Simulation summary

A surface O atom (bonded to 2 H and Zr; donating an H bond to O; level with the surface's top heavy atom; one of 3 alike) of (-111)-oriented monoclinic ZrO$_{2}$ with a hydroxylated surface holding 2.3 terminal OH, 2.3 bridged OH and 2.3 H$_{2}$O per square nanometre was studied in PBEsol ΔSCF on r2SCAN+rVV10 geometries (remark: its lab check passed, but had no case like this), where its O 1s CEBE (vs. vacuum, calibrated to one measured line) equals 537.82 eV and its ΔBE(O 1s) vs. the substrate peak equals 3.16 eV. Within RPBE ΔSCF on r2SCAN+rVV10 geometries, an O atom (bonded to C, and to 3 Mo of the surface) of intact adsorbed EtCOOH on pristine Mo(110) (coverage 0.89 per nm²) (remark: its lab check passed, but had no case like this) is found to have an O 1s core-level binding energy (CLBE, Fermi-level reference, aligned to one measured peak) of 531.78 eV. A surface O atom (bonded to H and Si, and to Si of the adsorbate; donating an H bond to O; 0.3 Å below the adsorbate-free surface's top heavy atom) beside intact adsorbed SiH2 on SiO$_{2}$(101) (α-cristobalite, single SiOH: 4.9 nm⁻²) (coverage 0.61 per nm²) was studied in HSE06 ΔSCF on r2SCAN+rVV10 geometries (remark: its lab check passed, but had no case like this; at best metastable, as a reacted form is lower), where its O 1s core-level binding energy (CLBE, from the surface's pre-adsorption vacuum level, aligned to one measured peak) equals 539.77 eV and its ΔBE(O 1s) vs. the substrate peak equals 1.82 eV. A surface O atom (bonded to H and 2 Al; donating an H bond to O; 2.5 Å below the adsorbate-free surface's top heavy atom) beside intact adsorbed HfF4 on a-Al$_{2}$O$_{3}$ (7.2 OH/nm²) (coverage 0.90 per nm²) was studied in r2SCAN ΔSCF on r2SCAN+rVV10 geometries (remark: its lab check passed, but had no case like this; one small patch, and a learned potential made the glass; the surface is metastable, as it has a lower form; a bond of the surface opens), where its O 1s core-level binding energy (CLBE, from the surface's pre-adsorption vacuum level, aligned to one measured peak) equals 538.10 eV, its ΔBE(O 1s) vs. the substrate peak equals 2.07 eV, its O 1s XPS shift due to initial-state effects, measured from the substrate's own peak equals 1.40 eV and its final-state term of ΔE$_{B}$(O 1s) relative to the substrate peak equals 0.67 eV.